DFT results

vacuum-separated HfO2 (110) slab containing 8 cation planes and constructed from the non-centrosymmetric orthorhombic structure (space group Pca2_1), polarization along c, fluorine substituted for oxygen 2:1 on both surfaces, 2 O replaced per surface per 36 Å² cell | r²SCAN+rVV10 (remark: not checked against measurements) | γ_surf (mean of both faces, relative to the crystal and free HF and H2O at 0 K) -0.31 J/m2 | energy with respect to the bulk monoclinic (P21/c) phase and isolated HF and H2O molecules at 0 K -42.3 meV per cation | parent-crystal ΔE vs. bulk monoclinic (P21/c) 44.8 meV per cation | formation energy of the F-substituted slab from the clean slab and HF with loss of H2O, per O replaced by 2 F (negative if favourable) -2.709 eV | size of the vacuum-level shift from one face to the other 0.01 eV | Δ(E_vac − E_VBM) relative to the bare film (bulk VBM, mean of the two faces) 3.49 eV
the reaction CH3CHC(C)O* + O* → CH2CHC(C)O* + OH* on Mo(321) | RPBE//rev-vdW-DF2 | energy barrier measured from the isolated adsorbed reactants 1.24 eV